Simulation summary

Compound; Symmetry; Functional; Result
orthorhombic Ni₂TaB₂; Cmc2₁; DFT-r2SCAN; "mean Bader charge (Ta) 1.69 e; mean Bader charge (Ni) -0.21 e; mean Bader charge (B) -0.63 e"
rhombohedral Al₂ZnAu₄Y; R3̄m; DFT-r2SCAN; "mean Bader charge (Y) 1.84 e; mean Bader charge (Au) -1.45 e; mean Bader charge (Zn) 0.60 e; mean Bader charge (Al) 1.68 e"
Pd2SnSe3; P-3m1; DFT-r2SCAN; "mean Bader charge (Pd) 0.08 e; mean Bader charge (Sn) 0.87 e; mean Bader charge (Se) -0.34 e"
monoclinic RhSrSb; P2₁/c; r²SCAN+rVV10; "mean Bader charge (Sr) 1.39 e; mean Bader charge (Rh) -0.97 e; mean Bader charge (Sb) -0.42 e"
alpha-AlCaF₅; -; DFT-r2SCAN; "mean Bader charge (Ca) 1.71 e; mean Bader charge (Al) 2.64 e; mean Bader charge (F) -0.87 e"
orthorhombic TlH₂PO₃; Pna2₁; DFT-r2SCAN; "mean Bader charge (Tl) 0.82 e; mean Bader charge (H) 0.03 e; mean Bader charge (P) 3.65 e; mean Bader charge (O) -1.51 e"
monoclinic Au₁₁CuLa; C2/m; DFT-r2SCAN; "mean Bader charge (La) 1.83 e; mean Bader charge (Cu) 0.37 e; mean Bader charge (Au) -0.20 e"
hexagonal SnRhZr; P6̄2c; DFT-r2SCAN; "mean Bader charge (Zr) 1.61 e; mean Bader charge (Rh) -1.48 e; mean Bader charge (Sn) -0.14 e"
triclinic C₁₁H₁₂N₂OS; P1̄; r²SCAN+rVV10; "mean Bader charge (C) 0.24 e; mean Bader charge (H) 0.07 e; mean Bader charge (O) -1.22 e; mean Bader charge (N) -1.31 e; mean Bader charge (S) 0.35 e"
Ba2Au7Ga12; P-3; DFT-r2SCAN; "mean Bader charge (Ba) 1.29 e; mean Bader charge (Au) -1.06 e; mean Bader charge (Ga) 0.40 e"
rhombohedral Pd₆RhSr₁₂; R3̄; DFT-r2SCAN; "mean Bader charge (Sr) 1.20 e; mean Bader charge (Rh) -2.38 e; mean Bader charge (Pd) -2.01 e"
HgNpO2(TeO3)2; C2/m; r²SCAN+rVV10; "mean Bader charge (Hg) 1.13 e; mean Bader charge (Np) 2.88 e; mean Bader charge (Te) 2.42 e; mean Bader charge (O) -1.11 e"